We ran GW (G0W0@PBEsol) on Fe2AlSi in P4/mmm ((100) plane strained biaxially by -3.6%) and found that its density of states within about 0.2 eV of the Fermi level is 0.783 states/eV per atom and its mean Fermi velocity is 3.083 10⁵ m/s.

We ran mBEEF on CuInAu2Sn2 in R3m and found that its density of states within about 0.2 eV of the Fermi level is 0.316 states/eV per atom.

We ran AM05 on ordered Ba0.75Sr0.25 in Fm-3m and found that its density of states within about 0.2 eV of the Fermi level is 1.489 states/eV per atom and its mean Fermi velocity is 2.531 10⁵ m/s.

We ran HISS on BaPtAu4 in Cmmm and found that its density of states within about 0.2 eV of the Fermi level is 0.248 states/eV per atom.

When InPb in P4/mmm is calculated with HISS, the density of states within about 0.2 eV of the Fermi level is 0.427 states/eV per atom and the mean Fermi velocity is 14.31 10⁵ m/s.

When ordered EuSe0.25Te0.75 in R-3m is calculated with r2SCAN+SOC (remark: doubtful: the average over energy may be far from the value at the Fermi level itself, and can even change the other way), the density of states within about 0.2 eV of the Fermi level is 1.474 states/eV per atom.

When Mg2Pd in I4/mmm is calculated with r²SCAN, the density of states within about 0.2 eV of the Fermi level is 0.351 states/eV per atom, the mean Fermi velocity is 9.089 10⁵ m/s, the Drude plasma energy (mean over directions) is 7.231 eV, the Drude plasma energy (in the basal plane) is 7.440 eV, the Drude plasma energy (along c) is 6.795 eV and the resistivity times mean free path, ρλ (mean over directions) is 9.930 10⁻¹⁶ Ω m².

When Hf2CrN in Immm (fixed Hf2TiN cell) is calculated with LDA, the density of states within about 0.2 eV of the Fermi level is 0.894 states/eV per atom, the mean Fermi velocity is 2.142 10⁵ m/s, the spin polarisation near the Fermi level is 27.06 % and the largest spin moment on one atom is 1.340 μB.

When Mg2GaGe in Amm2 is calculated with r²SCAN, the density of states within about 0.2 eV of the Fermi level is 0.163 states/eV per atom, the mean Fermi velocity is 9.908 10⁵ m/s, the Drude plasma energy (mean over directions) is 4.748 eV and the resistivity times mean free path, ρλ (mean over directions) is 23.68 10⁻¹⁶ Ω m².

When Ir2PtNi in I-4m2 ((001) plane strained biaxially by +1.5%) is calculated with TPSS, the density of states within about 0.2 eV of the Fermi level is 1.220 states/eV per atom and the mean Fermi velocity is 3.270 10⁵ m/s.

We ran r²SCAN on Cu5Pb in R32 and found that its density of states within about 0.2 eV of the Fermi level is 0.272 states/eV per atom.

We ran rVV10 on Ti2Cu3Ga in P4/mmm (fixed Ti2Ru3Ga cell) (remark: doubtful) and found that its density of states within about 0.2 eV of the Fermi level is 0.754 states/eV per atom.

We ran r²SCAN on ZnMg3 in P-6m2 and found that its density of states within about 0.2 eV of the Fermi level is 0.345 states/eV per atom, its mean Fermi velocity is 9.149 10⁵ m/s, its Drude plasma energy (mean over directions) is 7.206 eV, its Drude plasma energy (in the basal plane) is 7.184 eV, its Drude plasma energy (along c) is 7.250 eV and its resistivity times mean free path, ρλ (mean over directions) is 10.77 10⁻¹⁶ Ω m².

When Pt5Au in Cmmm is calculated with SCAN+rVV10, the density of states within about 0.2 eV of the Fermi level is 1.241 states/eV per atom.

When CaLa2SnO in P4/mmm is calculated with PBEsol, the density of states within about 0.2 eV of the Fermi level is 0.840 states/eV per atom, the shear modulus (Hill average) is 36.26 GPa, the Young's modulus (Hill average) is 93.00 GPa, the elastic constant C11 is 132.2 GPa, the elastic constant C12 is 34.09 GPa and the elastic constant C13 is 51.13 GPa.

When W2IrRh in P4/mmm is calculated with r2SCAN+SOC, the density of states within about 0.2 eV of the Fermi level is 0.449 states/eV per atom and the mean Fermi velocity is 6.836 10⁵ m/s.